When an As dangling bond (backed by two Ga and one In) with S in place of the As near the interface of Al2O3 on In0.5Ga0.5As(110) (interface 1 (upper (110) face of In0.5Ga0.5As under Al2O3), 0.6 Å into In0.5Ga0.5As) is calculated with HSE06 hybrid DFT (remark: one site in one model; shallow levels aren't counted), the lowest-energy charge state over the entire In0.5Ga0.5As bandgap is 0.00 e.